Crystal, Symmetry, System, experiment, Theory, Remark, Conduction band minimum below the vacuum level [eV]
rock-salt ScN, Fm-3m, "(001) surface, 9.0 Å film", -, DFT (PBE), -, 3.4
orthorhombic MgSiN2, Pna21, "(010) surface, 6.5 Å film", -, DFT (PBE), -, 2.8
monoclinic ordered Ga0.8Al0.2As, Cm, "(010) surface, slab thickness = 8.2 Å", -, DFT (PBE), -, 3.9
CuPt-ordered GaAlAs2, R3m, "(11-20) surface, 4.1 Å film", -, HSEsol, -, 3.5
beta-Cu2P2O7, C2/m, "(110) surface, slab thickness = 5.2 Å", -, r2SCAN meta-GGA, -, 6.4
corundum-type In2O3, R-3c, "(0001) surface, slab thickness = 12.3 Å", In2O3 (Ia-3): electron affinity 4.5 eV, DFT (PBE), -, 5.1
SnGeBi4Te8, C2/m, "sheet, 1 layer", -, DFT-LDA, -, 4.5
trigonal GaAlAsSb, P3m1, "(11-20) surface, slab thickness = 8.5 Å", -, DFT (PBE), -, 3.9
rhombohedral GeSiO3, R-3, "2D sheet, 2-layer", -, rev-vdW-DF2, -, 2.5
trigonal ordered InSe0.5S0.5, P-3m1, "2D sheet, 3-layer", -, PBE+D3(BJ), doubtful, 4.9
rock-salt LiI, -, "(110) surface, slab thickness = 8.5 Å", LiI (Fm-3m): electron affinity 1.4 eV, DFT (PBE), -, 2.2
monoclinic ordered Hf0.5Ti0.5O2, C2, "(100) surface, slab thickness = 9.7 Å", -, DFT (PBEsol), -, 4.6
rhombohedral MgZrSb2, R-3m, "(11-20) surface, slab thickness = 4.0 Å", -, DFT (PBE), -, 4.0
tetragonal CaZnF4, I41/a, "(001) surface, slab thickness = 8.2 Å", -, r2SCAN meta-GGA, -, 2.8
rhombohedral InF3, R-3c, "(11-20) surface, slab thickness = 5.4 Å", -, DFT (PBEsol), -, 6.2
PbHfS3, Pnma, "(010) surface, 5.7 Å film", -, DFT (PBE), -, 4.0
B1 AgCl, -, "(001) surface, slab thickness = 16.3 Å", AgCl (Fm-3m): electron affinity 3 eV, r2SCAN+rVV10, -, 4.2
NaZnSb, -, "(100) slab, t ≈ 9 Å, outermost Zn atoms replaced with Mg", -, DFT-LDA, -, 3.4
Bi2InSbTe3Se3, -, sheet, -, DFT (PBE), -, 4.7
monoclinic ordered Sb2Se1.5Te1.5, C2/m, "(010) surface, slab thickness = 4.1 Å", -, r2SCAN meta-GGA, -, 3.6
rhombohedral SnBiSbTe4, R3m, "2D sheet, 2-layer", -, DFT-LDA, -, 4.5
InSb, -, "(110) slab, t ≈ 9 Å, outermost Sb atoms replaced with P", -, DFT (PBE), -, 4.3
orthorhombic InGaAlP3, Imm2, "(010) surface, slab thickness = 4.0 Å", -, HSE06@PBE, -, 3.5
SnSb2Te4, -, "2D sheet, biaxially strained in-plane by +1%", -, PBE+D3(BJ), -, 4.4